{"compound": "the reaction MoOCl4* + SiI3* → MoOCl3* + SiClI3* on Si-terminated Mo3Si(110)", "method": "optB88-vdW//rev-vdW-DF2", "remark": "this method puts whole depositions too far uphill", "reaction energy (each species adsorbed separately) [eV]": -0.16}
{"compound": "the reaction CCHC* → CHC* + C* on Rh(111) precovered with 4.0 CO per nm²", "system": "1.01 nm² cell", "method": "r²SCAN+rVV10//rev-vdW-DF2", "remark": "not checked against measurements; the slab's lower magnetic state isn't used", "reaction energy (each species adsorbed separately) [eV]": 0.04}
{"compound": "surface step cyclo[CH(SiCl3)CHCHCHCH]* → (Cp)* + SiCl3* on the Ru/Si-terminated CsCl-type RuSi(110) surface", "method": "optB88-vdW//rev-vdW-DF2", "remark": "not checked against measurements", "reaction energy (each species adsorbed separately) [eV]": -0.73}
{"compound": "amorphous Al2O3 surface with 7.2 F atoms per nm²", "system": "reaction F* + aniline → NHPh* + HF, slab cell with a surface area of 1.11 nm²", "method": "rev-vdW-DF2//r²SCAN+rVV10", "remark": "not checked against measurements; one patch of a glass that a learned potential made; the slab has a lower form", "reaction energy (from the separated reactants to the adsorbed products) [eV]": 0.34, "reaction energy (from the separated reactants to the separated products) [eV]": 0.70, "desorption energy of the gaseous product [eV]": 0.36}
{"compound": "fluorinated (-111) facet of m-ZrO2 carrying 18.0 F per square nanometre", "system": "etch step *ZrF5 + *O + HF(g) + H2O(g) → *ZrF5-F + *O-H + H2O(g) (HF splitting its H-F bond over ZrF5 and O, with H2O as the proton's relay), A = 1.33 nm² per surface cell", "method": "r²SCAN+rVV10", "remark": "not checked against measurements; other bonds change too; the product is barely a minimum; the product isn't quite the equation's; the surface is metastable, as it has a lower form", "reaction energy (from the separated reactants to the adsorbed products, before desorption) [eV]": -0.90, "desorption energy of the gaseous product [eV]": 0.89}
{"compound": "the reaction CH2C(C)CH* → CH2CC* + CH* on Ru(10-11)", "method": "RPBE//rev-vdW-DF2", "remark": "not checked against measurements", "reaction energy (each species adsorbed separately) [eV]": -0.86}
{"compound": "splitting of MoO2(CH3)I* into co-products MoO2I* and CH3* on the (321) face of molybdenum", "method": "RPBE//rev-vdW-DF2", "remark": "this method puts whole depositions too far uphill", "reaction energy (each species adsorbed separately) [eV]": -0.33}
{"compound": "(101)-oriented alpha-cristobalite SiO2 with a silanol number of 4.9 OH/nm2 (all single silanols)", "system": "reaction O-SiH2(NEt2)* + H → O-SiH2(NEtCHMe)* + H2 (hydrogen abstraction by a radical; following O-H* + SiH2(NEt2)2 → O-SiH2(NEt2)* + HNEt2; the grafted Si is bonded to one O of the surface), lateral cell size 1.63 nm²", "method": "rev-vdW-DF2//r²SCAN+rVV10", "remark": "not checked against measurements", "reaction energy (from the separated reactants to the separated products) [eV]": -0.58, "reaction energy (from the separated reactants to the adsorbed products, before desorption) [eV]": -0.64, "desorption energy of the gaseous product [eV]": 0.05}
{"compound": "CNH2* dissociation into NH2* and C* on the Co/Si-terminated CoSi(100) surface", "method": "rev-vdW-DF2", "remark": "not checked against measurements; the surface itself rearranges", "reaction energy (each species adsorbed separately) [eV]": 0.01}
{"compound": "the reaction SiN(CH3)2* + H* → HN(CH3)2* + Si* on Mo/Si-terminated tetragonal MoSi2(110)", "method": "rev-vdW-DF2", "remark": "not checked against measurements", "reaction energy (each species adsorbed separately) [eV]": -0.29}
{"compound": "CH3CH2CH2* → CH3CH2CH* + H* on the Si-terminated C54-TiSi2(111) surface", "method": "rev-vdW-DF2", "remark": "not checked against measurements", "reaction energy (each species adsorbed separately) [eV]": 0.34}
{"compound": "amorphous HfO2 with 6.7 OH/nm²", "system": "reaction PH2(tBu) → C4H10P* + H* (by P-H scission, with the H going to the surface's O; PH2(tBu) = (tert-butyl)phosphine), slab cell with a surface area of 1.19 nm²", "method": "rev-vdW-DF2//r²SCAN+rVV10", "remark": "not checked against measurements; one patch of a glass that a learned potential made; other bonds change too", "reaction energy (from the separated reactants to the adsorbed products, with the surface annealed) [eV]": -0.03}
{"compound": "Cu2O(100) slab with 5.6 bridge-bonded OH per nm² (native Cu oxide model)", "system": "reaction Ru(cymene)(chd) → Ru(cymene)* + chd (with one of the surface's OH pulled off it and onto the Ru in the product's settled form; Ru(cymene)(chd) = (1,3-cyclohexadiene)(p-cymene)ruthenium), slab cell with a surface area of 1.43 nm²", "method": "optB88-vdW//r²SCAN+rVV10", "remark": "not checked against measurements", "reaction energy (from the separated reactants to the adsorbed products) [eV]": -0.08, "reaction energy (from the separated reactants to the separated products) [eV]": 0.79, "reaction energy (from the separated reactants to the separated products, with the surface annealed) [eV]": 0.64, "desorption energy of the gaseous product [eV]": 0.86}
{"compound": "elementary step *EtCp → *cyclo[C(CHCH3)CHCHCHCH] + *H over Ir(111)", "method": "rev-vdW-DF2", "remark": "not checked against measurements", "reaction energy (each species adsorbed separately) [eV]": -0.56}
{"compound": "N(CH3)2 ligand loss, Al(N(CH3)2)F2* → AlF2* + N(CH3)2*, on the Al/Rh-terminated (110) face of RhAl", "method": "optB88-vdW//rev-vdW-DF2", "remark": "this method puts whole depositions too far uphill", "reaction energy (each species adsorbed separately) [eV]": 0.52}
{"compound": "β-Si3N4(0001) with 6.0 OH and 6.0 NH per nm²", "system": "reaction O-H* + HfCp2Me2 → O-Hf(C5H5)2Me* + CH4 (HfCp2Me2 = bis(cyclopentadienyl)dimethylhafnium), 1.50 nm² cell", "method": "optB88-vdW//r²SCAN+rVV10", "remark": "not checked against measurements; the slab has a lower form", "reaction energy (from the separated reactants to the adsorbed products) [eV]": -2.80, "reaction energy (from the separated reactants to the separated products) [eV]": -2.56, "desorption energy of the gaseous product [eV]": 0.25}
{"compound": "Al(CH3)I2(ads) → AlI2(ads) + CH3(ads) on mixed-terminated (Al/Sc) Al3Sc(111)", "method": "r²SCAN+rVV10//rev-vdW-DF2", "remark": "this method puts whole depositions too far uphill", "reaction energy (each species adsorbed separately) [eV]": 0.40}
{"compound": "GaN(0001) with H background coverage around the reaction site", "system": "reaction NH2* + H* → NH3(g) (recombinative desorption) at two neighbouring top atoms (Sc-NH2 and Ga-H), H adatoms at 0.75 per surface atom, 1.05 nm² cell", "method": "RPBE//r²SCAN+rVV10", "remark": "not checked against measurements; the surface rearranged as it relaxed", "reaction energy (to the separated products) [eV]": 2.19, "reaction energy (to the adsorbed products, before desorption) [eV]": 1.15, "desorption energy of the gaseous product [eV]": 1.04}
{"compound": "surface step IrCl(CO)3* + H* → Ir(CO)3* + HCl* on the Al/Ir-terminated (110) face of IrAl", "method": "rev-vdW-DF2", "remark": "this method puts whole depositions too far uphill", "reaction energy (each species adsorbed separately) [eV]": 0.79}
{"compound": "W(110) (clean surface)", "system": "reaction [C5H7O2]* + HfCp2Me2 → Me* + [C5H7O2]Hf(C5H5)2Me* (HfCp2Me2 = bis(cyclopentadienyl)dimethylhafnium) at a full inhibitor layer of acetylacetone (enol) (bound by Hacac → C5H7O2* + ½ H2; 2.7 per nm²), slab cell with a surface area of 1.48 nm²", "method": "rev-vdW-DF2//r²SCAN+rVV10", "remark": "not checked against measurements", "reaction energy (from the separated reactants to the adsorbed products) [eV]": 0.24}
{"compound": "*SiICH2CHCH2 → *SiCH2CHCH2 + *I on the Ni/Si-terminated NiSi(111) facet", "method": "rev-vdW-DF2", "remark": "not checked against measurements; the surface itself rearranges; a pose that displaces a surface atom is lower", "reaction energy (each species adsorbed separately) [eV]": -0.22}
{"compound": "splitting of cyclo[CH(SiH)CHCHCHCH] into cyclo[CH(Si)CHCHCHCH] and atomic hydrogen on silicon-terminated IrSi(011) (all species adsorbed, axes b < a < c)", "method": "optB88-vdW//rev-vdW-DF2", "remark": "not checked against measurements", "reaction energy (each species adsorbed separately) [eV]": 0.16}
{"compound": "bare TiN(100)", "system": "reaction [C4H12NSi]* + Zr(NMe2)4 → NMe2* + [C4H12NSi]Zr(NMe2)3* (Zr(NMe2)4 = tetrakis(dimethylamido)zirconium) at a full inhibitor layer of bis(dimethylamino)dimethylsilane (bound by SiMe2(NMe2)2 → SiC4H12N* + C2H6N*; 1.1 per nm²), 1.78 nm² cell", "method": "r²SCAN+rVV10", "remark": "not checked against measurements; other bonds change too", "reaction energy (from the separated reactants to the adsorbed products) [eV]": 0.74}
{"compound": "*CH3C(O)CC(CH3)O → *CH3CCC(CH3)O + *O on the Al/Ni-terminated NiAl(110) facet", "method": "RPBE//rev-vdW-DF2", "remark": "not checked against measurements", "reaction energy (each species adsorbed separately) [eV]": 0.07}
{"compound": "H-free a-SiO_xC_y with 9 at.% C (cell composition Si42C10O64)", "system": "reaction Si-C + HF → Si-F + H-C of one molecule with one Si-C bond, local environment of one typical 1.89 Å bond: 3 O and 1 C around the attacked Si, 4 Si around the leaving C, whose remaining bonds make 107°, 114° and 117° with that bond", "method": "r²SCAN on r²SCAN+rVV10 geometries", "remark": "the same calculation in r2SCAN+rVV10 missed its lab check on reaction energies; the glass is a bond-switching model", "reaction energy (from the free gas and the empty glass, negative if favourable) [eV]": 0.43}
{"compound": "Si0.5Ge0.5(100)-(2×1) with one H per dimer atom", "system": "etch step (*Ge)2(*SiH)GeH + I(g) → (*Ge)2(*SiH)Ge• + HI(g) (I• taking H), A = 1.22 nm² per surface cell", "method": "HSE06-D3(BJ)//r²SCAN+rVV10 with a ωB97M-V cluster correction", "remark": "not checked against measurements; one random arrangement of the alloy; without the halogen atom's spin-orbit coupling", "reaction energy (from the separated reactants to the separated products) [eV]": -0.08}
{"compound": "CCCC(a) → 2 C2(a) step on a tetragonal WSi2(112) slab with Si termination", "method": "r²SCAN+rVV10//rev-vdW-DF2", "remark": "not checked against measurements", "reaction energy (each species adsorbed separately) [eV]": 0.90}
{"compound": "otherwise H-passivated Si(110) surface", "system": "reaction SnCl2(g) → SnCl2* (addition to dangling bonds; the Sn atom bridges the two sites) at two bonded surface atoms (bare Si and bare Si), lateral cell area of 1.25 nm²", "method": "r²SCAN+rVV10", "remark": "not checked against measurements", "reaction energy (from the separated reactants to the product) [eV]": -1.28}
{"compound": "bare Ge(100), with buckled dimers (p(2×2))", "system": "reaction Ge2H6 → GeH2(GeH3)* + H*, 1.28 nm² cell", "method": "optB88-vdW//r²SCAN+rVV10", "remark": "not checked against measurements", "reaction energy (from the separated reactants to the adsorbed products) [eV]": -1.40}
{"compound": "bare MgO(100)", "system": "etch step *Mg + *OH + HCl(g) → *Mg-Cl + H2O(g) (HCl turning OH into H2O; once the site has reacted with 1 HCl), 1.41 nm² cell", "method": "RPBE//r²SCAN+rVV10", "remark": "not checked against measurements; the product is barely a minimum", "reaction energy (from the separated reactants to the adsorbed products, before desorption) [eV]": 0.63, "desorption energy of the gaseous product [eV]": -0.17}
{"compound": "clean GaAs(001)-c(4×4)α", "system": "reaction In(CH3)3(g) → In(CH3)2* + CH3* (dissociative adsorption; In(CH3)2 goes to the As atom and CH3 to the Ga atom) at the two atoms of one dimer (bare Ga and bare As), the dimer is the middle one of its block, 1.28 nm² cell", "method": "r²SCAN+rVV10", "remark": "not checked against measurements", "reaction energy (from the separated reactants to the product) [eV]": -1.88}
{"compound": "organosilicate glass (SiCOH) with CH2 as a quarter of its bridges (modelled as Si32C16O48H32)", "system": "reaction Si-O + H2 → Si-H + H-O of one molecule with one Si-O bond, at one 1.63 Å bond picked for a low transition state, with the attacked Si bonded to 3 O and 1 C, and the leaving O to 2 Si at an angle of 127° to the bond", "method": "PBE0-D3(BJ) on r²SCAN+rVV10 geometries", "remark": "the same calculation in r2SCAN+rVV10 missed its lab check on reaction energies; the glass is a bond-switching model", "reaction energy (from the free gas and the empty glass, negative if favourable) [eV]": 1.59}